Calculated properties

HSE06 run on quartz (SiO2) (P3221), substitutional cadmium on the silicon site (CdSi), N↑ − N↓ equivalent to 0 μB at q = 0 and 1 μB at q = -1 (remark: it has rearranged away from the named sites; a lower electronic state was found; one vibration describes it poorly; such values missed their lab check) finished: HR factor, q = 0, starting at the q = -1 geometry = 55, effective vibrational energy ħΩ of the charge 0 state along the 0/-1 configuration coordinate = 46 meV, HR factor, q = -1, starting at the q = 0 geometry = 190, effective vibrational energy ħΩ of the charge -1 state along the 0/-1 configuration coordinate = 24 meV
DD-r2SCAN run on beta-Si3N4, substitutional sulfur on the nitrogen site (SN), 3-coordinate N site, mean N–Si bond length 1.73 Å, spin-only moments 0 μB (charge +1) and 1 μB (charge 0) (remark: one charge is never the lowest (negative U); one vibration describes it poorly; such values missed their lab check) finished: HR factor, q = +1, starting at the q = 0 geometry = 57, effective vibrational energy ħΩ of the charge +1 state along the +1/0 configuration coordinate = 47 meV, HR factor, q = 0, starting at the q = +1 geometry = 49, effective vibrational energy ħΩ of the charge 0 state along the +1/0 configuration coordinate = 37 meV, emission linewidth at 0 K for hole capture by the 0 charge state = 0.62 eV
r²SCAN run on monoclinic HfO2, substitutional tungsten on the hafnium site (WHf), overall spin moment 2 μB when the defect charge is -2, 1 μB when it is -3, metastable arrangement when it is -3 (remark: one charge is never the lowest (negative U); the same atoms are lower as another defect; one charge would lose its carrier to a band; one vibration describes it poorly; such values missed their lab check) finished: HR factor, q = -2, starting at the q = -3 geometry = 39, effective vibrational energy ħΩ of the charge -2 state along the -2/-3 configuration coordinate = 25 meV, effective vibrational energy ħΩ of the charge -3 state along the -2/-3 configuration coordinate = 24 meV
r²SCAN run on beta-Ga2O3, vacancy on the oxygen sublattice (VO), 3-coordinate O site, mean O–Ga bond length 1.91 Å, spin-only moments 0 μB (charge +2) and 1 μB (charge +1), charge +2 in a higher-lying local minimum (remark: one charge is never the lowest (negative U); one vibration describes it poorly; from an extrapolated curve; such values missed their lab check) finished: HR factor, q = +1, starting at the q = +2 geometry = 87
HSE06 run on diamond cubic Si, gold interstitial (Au(i)), N↑ − N↓ equivalent to 0 μB at q = +1 and 1 μB at q = 0 (remark: one charge is never the lowest (negative U); one vibration describes it poorly; from an extrapolated curve; such values missed their lab check) finished: HR factor, q = 0, starting at the q = +1 geometry = 23
r²SCAN run on monoclinic InGaZnO4 (P2/m), substitutional sulfur on the oxygen site (SO), ordered-cation cell, O site, neighbours 2 Ga + 2 Zn, d_avg = 2.03 Å, M = 0 μB (q = +2), M = 1 μB (q = +1), metastable at q = +2 (remark: one charge is never the lowest (negative U); one charge would lose its carrier to a band; one vibration describes it poorly; from an extrapolated curve; such values missed their lab check) finished: HR factor, q = +2, starting at the q = +1 geometry = 20, HR factor, q = +1, starting at the q = +2 geometry = 140